DFT results

Within r2SCAN, ordered Sr₀.₅Ca₀.₅CuGe (space group P3̄m1) is found to have a mean Bader effective charge Q_B of Sr of 1.39 e, a mean Bader effective charge Q_B of Ca of 1.43 e, a mean Bader effective charge Q_B of Cu of -0.44 e and a mean Bader effective charge Q_B of Ge of -0.96 e.